Calculated properties

formula & space group & theory & result \\
\hline
YCoMnF$_{7}$ & P6$_{3}$mc, No. 186 & r2SCAN+U & mass density 3.53 g/cm³; energy relative to competing phases 188 meV per atom \\
LaTa$_{5}$N$_{4}$ & P2$_{1}$/m, No. 11 & DFT (r2SCAN) & mass density 13.35 g/cm³; energy relative to competing phases 68 meV per atom; cohesive energy 7.45 eV atom⁻¹; N(E$_{F}$) 0.31 per eV per atom \\
FeTa2Te6 & P4/mmm & r2SCAN+rVV10 & mass density 8.56 g/cm³; energy relative to competing phases 328 meV per atom; cohesive energy 4.07 eV atom⁻¹; N(E$_{F}$) 0.53 per eV per atom \\
LaGaTeO$_{6}$ & P$\bar{3}$1c, No. 163 & DFT (r2SCAN) & mass density 5.96 g/cm³; cohesive energy 5.14 eV atom⁻¹ \\